1. o-HfO₂ in Pca2₁, Ti–Al complex (TiHf–AlHf), ground-state structure at each charge state q: r²SCAN (remark: the pair may not be bound; not checked against measurements) (2-/3-) defect level above the top of the valence band 4.46 eV, pressure coefficient of ε(-2/-3) − E_V 20 meV/GPa, pressure derivative of the (-2/-3) level depth below the conduction-band minimum -9 meV/GPa
2. the aqueous cleavage of the Si-N bond of SiF2-NH in the ring SiF2NH(SiH2NH)3 (a cluster model of silicon nitride) by HF2⁻, 3 further explicit waters, etchant at 1 mol/L, associative path: r²SCAN-D4/SMD//B3LYP-D4 (remark: this method missed its lab check; ωB97M-V's Si-N barriers are far below those from measured etch rates) overall free-energy barrier ΔG‡ (25 °C, largest climb from the reactants or any earlier minimum) 29.0 kJ/mol, common logarithm of the transition-state theory (TST) rate per bond per second in 1 molar etchant at 25 °C 7.7
3. gaseous MoCl4(OMe), name: tetrachloro(methoxo)molybdenum: binary-encounter-Bethe (BEB) theory on G0W0 levels//ωB97X-D3(BJ) (remark: not checked against measurements) peak total electron-impact ionisation cross-section 23.5 Å², electron energy at the ionization cross section maximum 71 eV
4. CH₃O adsorbed on Ru(0001) precovered with 2,3-dimethylbutadiene at 1.3 molecules per nm², 1.59 nm² cell, dmbd: 2,3-dimethylbutadiene: rev-vdW-DF2 shortest interfacial O–Ru bond, adsorbate O to surface Ru 2.18 Å, C–H bond length in the adsorbate 1.10 Å, C–O bond length in the adsorbate 1.42 Å
5. wurtzite GaN in P63mc, Ca on Ga's site next to Mn on Ga's site, net spin 4 μB at charge -1 and 5 μB at charge -2: HISS + one-dimensional multiphonon theory with HSE06 coupling (remark: the pair isn't bound at some charges; other routes probably dominate; such values missed their lab check badly, and real capture can be far faster) direct multiphonon electron capture cross-section at 300 K, charge state -1 4.1e-20 cm²
6. beta-Ga₂O₃, Si–Li complex (SiGa–LiGa), charge 0, spin 1/2, on the Ga site with 4 O at a mean 1.84 Å and the Ga site with 4 O at a mean 1.84 Å, about C1 symmetry, nucleus: O with 3 Ga at 1.85 to 1.99 Å, 2.53 Å from the atom with the most spin: r²SCAN on HSE06 geometries (remark: in a test radical the isotropic part was over 25% off the all-electron value) ¹⁷O hyperfine coupling (A_xx + A_yy + A_zz)/3 -33.8 MHz, axial component of the ¹⁷O hyperfine tensor, (A∥ − A_iso)/2 -24.5 MHz
7. clean, distorted cubic TaN(100) surface, surface N atom (bonded to 5 Ta, and to Mg of the adsorbate; 0.5 Å below the adsorbate-free surface's top heavy atom) beside intact adsorbed MgCp2, 0.65 nm⁻² coverage: r²SCAN on r²SCAN+rVV10 geometries (remark: the thin slab distorts; the surface is metastable, as it has a lower form; partly dissociated, with a bond stretched by over 18%) ground-state Bader charge of N -1.87 e, Bader charge of N with the core hole (hole charge included) -1.53 e
8. Cl adsorbed on clean Si(111)-2×2 (adatom and rest-atom structure), 2.6 atoms/nm², removal of one surface atom as SiCl(g), cell area 1.53 nm²: RPBE//r²SCAN+rVV10 (remark: not checked against measurements; a rebuilt layer, which a real surface needn't reach; an upper bound) minimum removal energy over the sites sampled, any ligands coming from the surface 4.20 eV